formula & case & method & remark & binding energy (positive if bound) relative to 2 separate atoms of interstitial F 4.2 Å into the amorphous SiO2 (Fermi level at the VBM of GaN) [eV] \\
\hline
complex of one oxygen vacancy and 2 fluorine atoms near the interface of SiO₂ on the polar surfaces of GaN & Ga-face (0001) GaN/a-SiO₂ interface 1, 0.7 Å into the SiO₂ & DFT (r2SCAN) & one site in one model; not checked against measurements & 5.29 \\